Calculated properties

## non-crystalline SiO2 bearing 4.1 fluorine atoms per nm², etch step (*O)2SiF2 + H2O(g) → (*O)SiF2(OH) + *OH (H2O breaking the Si-O back bond; once the site has reacted with 1 HF), Si site, starting coordination 2 F (1.56, 1.57 Å) + 2 O (1.60, 1.60 Å), rupture of the 1.60 Å bond, lateral cell area 1.45 nm²
r2SCAN+rVV10 results
remark: one edge is a state of the slab's back; one patch of a glass that a learned potential made; one site of one small amorphous model; the surface is metastable, as it has a lower form
highest occupied level of the slab (before the step, relative to vacuum): -8.84 eV
lowest unoccupied level of the slab (before the step, relative to vacuum): -2.33 eV

## β-Si3N4(0001) terminated with 6.0 NH2 and 6.0 NH groups per nm², reaction N-SiHCl2* + H → N-SiCl2* + H2 (hydrogen abstraction by a radical; following N-H* + SiHCl3 → N-SiHCl2* + HCl; the grafted Si is bonded to one NH of the surface), calculated in a cell of 1.50 square nanometers
r2SCAN+rVV10 results
highest occupied level of the slab (before the step, relative to vacuum): -4.84 eV
lowest unoccupied level of the slab (before the step, relative to vacuum): -0.80 eV
highest occupied level of the slab (after the step, with any gaseous product gone, relative to vacuum): -4.90 eV
lowest unoccupied level of the slab (after the step, with any gaseous product gone, relative to vacuum): -3.04 eV

## Si(111) with hydrogen termination, reaction SnH4(g) + H* → SnH3* + H2(g) (exchange with a surface group; the molecule's Sn atom gives one of its own H atoms to the leaving group, and takes the surface's) at a surface Si atom, calculated in a cell of 1.15 square nanometers
r2SCAN+rVV10 results
remark: its k-points omit Γ, so the gap may be too wide
highest occupied level of the slab (before the step, relative to vacuum): -5.00 eV
lowest unoccupied level of the slab (before the step, relative to vacuum): -3.74 eV
highest occupied level of the slab (after the step, with any gaseous product gone, relative to vacuum): -5.03 eV
lowest unoccupied level of the slab (after the step, with any gaseous product gone, relative to vacuum): -3.77 eV

## Si0.5Ge0.5(100)(2×1) with two Cl per dimer (one on each atom), etch step H(g) → H (on the site's neighbour Si), with none of the surface's bonds parted (the first reaction of H• near the Si-Si back bond of (*Si)2SiCl2; once the site has reacted with 1 Cl2), near the site: one Si that starts bonded to Si at 2.33, Si at 2.35, Si at 2.35 and Ge at 2.41 Å, 1.22 nm² cell
r2SCAN+rVV10 results
remark: includes the strain of a crowded layer; its k-points omit Γ, so the gap may be too wide; one random arrangement of the alloy
highest occupied level of the slab (before the step, relative to vacuum): -6.28 eV
lowest unoccupied level of the slab (before the step, relative to vacuum): -4.85 eV

## α-Al2O3(0001) hydroxylated to 15.3 bridging OH/nm², reaction O-H* + O-Ta(OH)4* → (O)2Ta(OH)3* + H2O (condensation; following O-H* + TaCl5 → O-TaCl4* + HCl and then O-TaCl4* + H2O → O-TaCl3(OH)* + HCl and then O-TaCl3(OH)* + H2O → O-TaCl2(OH)2* + HCl and then O-TaCl2(OH)2* + H2O → O-TaCl(OH)3* + HCl and then O-TaCl(OH)3* + H2O → O-Ta(OH)4* + HCl; the grafted Ta is bonded to one O and two OH of the surface), calculated in a cell of 1.37 square nanometers
r2SCAN+rVV10 results
highest occupied level of the slab (after the step, with any gaseous product gone, relative to vacuum): -5.89 eV
lowest unoccupied level of the slab (after the step, with any gaseous product gone, relative to vacuum): -1.17 eV
change in the cell's outward dipole (after the step, with any gaseous product gone, from the surface before the step): 0.17 e Å

## slab of Ge(111) whose top-layer atoms are each capped with one H, etch step (*Ge)3GeH + Br2(g) → (*Ge)3GeBr + HBr(g) (Br2 replacing H), computational cell spanning 1.25 nm² in the surface plane
r2SCAN+rVV10 results
remark: its k-points omit Γ, so the gap may be too wide
highest occupied level of the slab (before the step, relative to vacuum): -4.69 eV
lowest unoccupied level of the slab (before the step, relative to vacuum): -3.21 eV
highest occupied level of the slab (after the step, with any gaseous product gone, relative to vacuum): -4.98 eV
lowest unoccupied level of the slab (after the step, with any gaseous product gone, relative to vacuum): -3.49 eV

## AlN(10-10), with one NH2 on each top Al and one H on each top N, reaction N-AlMeCl* + H → N-AlMe* + HCl (ligand's removal by a hydrogen atom; following N-H* + AlMe2Cl → N-AlMeCl* + CH4; the grafted Al is bonded to one N and one NH2 of the surface), 0.93 nm² cell
r2SCAN+rVV10 results
highest occupied level of the slab (before the step, relative to vacuum): -5.77 eV
lowest unoccupied level of the slab (before the step, relative to vacuum): -1.58 eV
highest occupied level of the slab (after the step, with any gaseous product gone, relative to vacuum): -3.33 eV
lowest unoccupied level of the slab (after the step, with any gaseous product gone, relative to vacuum): -1.80 eV